compound, symmetry, case, method, result
disodium peroxide (Na2O2), P-62m, at 300 K, r2SCAN, lattice thermal conductivity 4.8 W/(m K); isotopically pure lattice thermal conductivity 4.8 W/(m K); lattice thermal conductivity in 100 nm grains 3.9 W/(m K); lattice thermal diffusivity 1.7 mm²/s; isochoric heat capacity 2.87 MJ/(m³ K); heat capacity weighted anharmonic linewidth percent of frequency 2.9
ScCuSrS3, Cmcm, at 300 K, r2SCAN, lattice thermal conductivity 2.8 W/(m K); isotopically pure lattice thermal conductivity 2.8 W/(m K); lattice thermal conductivity in 100 nm grains 2.1 W/(m K); lattice thermal diffusivity 1.5 mm²/s; isochoric heat capacity 1.90 MJ/(m³ K); heat capacity weighted anharmonic linewidth percent of frequency 2.5
Ba2Cu7As6O24, P-1, at 600 K, r2SCAN, lattice thermal conductivity 1.3 W/(m K); isotopically pure lattice thermal conductivity 1.3 W/(m K); lattice thermal conductivity in 100 nm grains 1.2 W/(m K); lattice thermal diffusivity 0.43 mm²/s; isochoric heat capacity 2.94 MJ/(m³ K); heat capacity weighted anharmonic linewidth percent of frequency 6.5
ZrAg2TeO6, R-3, at 300 K, r2SCAN, lattice thermal conductivity (a) 3.9 W/(m K); lattice thermal conductivity (b) 3.9 W/(m K); lattice thermal conductivity (c) 4.1 W/(m K)